Computed values

When cubic Al1 Au2 Li1 (Fm3̄m) is calculated with r²SCAN, the volume is 15 Å³/atom.